Nb₂C (niobium hemicarbide) [Pnnm]; MS1; mean density of states in a window of roughly ±0.2 eV centred on EF 0.412 states/eV per atom; total energy with respect to the P-3m1 structure -11.47 meV/atom
MnAl (manganese aluminum) [Pm-3m], +0.8% biaxial strain in the (110) plane; optPBE-vdW; mean density of states in a window of roughly ±0.2 eV centred on EF 1.090 states/eV per atom; Fermi velocity averaged over the Fermi surface 2.499 10⁵ m/s; spin polarisation near the Fermi level -82.00 %; largest on-site spin moment 1.855 μ_B; strain energy per atom 1.146 meV/atom; average in-plane normal stress (+ tensile, − compressive) 1.704 GPa [expt.: unstrained MnAl (τ, P4/mmm): ordered moment = 1.94 μB (for Mn)]